DFT results

Q: What does r²SCAN+rVV10 give for Sr3PbSe3S in Pm-3m?
A: The hydrogenic donor ionization energy ED is 2.1 meV, the aB* of a hydrogen-like donor is 65.9 Å and the static permittivity εs in the screened Coulomb potential of a point charge is 49.8.